crystal & space group & functional & result \\
\hline
K$_{2}$Si$_{4}$O$_{9}$ & P6$_{3}$/m & r²SCAN & main component V$_{zz}$ of the EFG tensor at K 3.19 ×10²¹ V/m²; K-site field-gradient asymmetry parameter 0.00; magnitude of C$_{Q}$(K) 4.66 MHz; position of the highest-frequency peak in the potassium NQR spectrum 2.33 MHz \\
CuMg$_{3}$Y$_{2}$ & R$\bar{3}$m & r²SCAN & main component V$_{zz}$ of the EFG tensor at Y -1.18 ×10²¹ V/m²; Y-site field-gradient asymmetry parameter 0.00; main component V$_{zz}$ of the EFG tensor at Mg 0.72 ×10²¹ V/m²; Mg-site field-gradient asymmetry parameter 0.17; magnitude of C$_{Q}$(Mg) 3.47 MHz; position of the highest-frequency peak in the magnesium NQR spectrum 1.04 MHz \\
NaGaSe$_{2}$O$_{6}$ & Pnma & r²SCAN & main component V$_{zz}$ of the EFG tensor at Na 0.31 ×10²¹ V/m²; Na-site field-gradient asymmetry parameter 0.71; magnitude of C$_{Q}$(Na) 0.768 MHz; position of the highest-frequency peak in the sodium NQR spectrum 0.415 MHz; main component V$_{zz}$ of the EFG tensor at Ga -2.59 ×10²¹ V/m²; Ga-site field-gradient asymmetry parameter 0.02 \\
AlCu$_{3}$La$_{2}$ & P6$_{3}$/mmc & r²SCAN & main component V$_{zz}$ of the EFG tensor at La -0.06 ×10²¹ V/m²; La-site field-gradient asymmetry parameter 0.00; magnitude of C$_{Q}$(La) 0.323 MHz; position of the highest-frequency peak in the lanthanum NQR spectrum 0.069 MHz; main component V$_{zz}$ of the EFG tensor at Cu -0.95 ×10²¹ V/m²; Cu-site field-gradient asymmetry parameter 0.37 \\
CuLuCaSe$_{2}$S & Cmcm & r²SCAN & main component V$_{zz}$ of the EFG tensor at Se 8.04 ×10²¹ V/m²; Se-site field-gradient asymmetry parameter 0.16; main component V$_{zz}$ of the EFG tensor at S 3.85 ×10²¹ V/m²; S-site field-gradient asymmetry parameter 0.78; magnitude of C$_{Q}$(S) 6.45 MHz; position of the highest-frequency peak in the sulfur NQR spectrum 3.54 MHz \\
Co$_{3}$FeTa$_{2}$ & R$\bar{3}$m & r²SCAN & main component V$_{zz}$ of the EFG tensor at Co -3.73 ×10²¹ V/m²; Co-site field-gradient asymmetry parameter 0.18; magnitude of C$_{Q}$(Co) 37.9 MHz; position of the highest-frequency peak in the cobalt NQR spectrum 8.09 MHz \\
PtMg$_{5}$Y & Cmcm & r²SCAN & main component V$_{zz}$ of the EFG tensor at Y 8.33 ×10²¹ V/m²; Y-site field-gradient asymmetry parameter 0.58 \\
C2HN3PbS & Pbca & r2SCAN+rVV10 & main component V$_{zz}$ of the EFG tensor at S 19.4 ×10²¹ V/m²; S-site field-gradient asymmetry parameter 0.41; magnitude of C$_{Q}$(S) 32.6 MHz; position of the highest-frequency peak in the sulfur NQR spectrum 16.8 MHz \\